Simulation summary

Within r²SCAN, Zr2Fe2In in P4/mbm is found to have a lattice constant a of 7.243 Å and a lattice constant c of 3.449 Å.
MgV2Se4 in C2/m was studied in PET-OMat-S (machine-learned potential), where its shear modulus (Hill average) equals 35.32 GPa, its Young's modulus (Hill average) equals 86.40 GPa, its Poisson's ratio (Hill average) equals 0.223, its longitudinal speed of sound in a polycrystal equals 4.297 km/s, its transverse speed of sound in a polycrystal equals 2.566 km/s and its elastic Debye temperature equals 313.9 K.